DFT results

HSE06 run on Cd2ZnSe3 (Imm2, #44) finished: formation energy = -0.8 eV/atom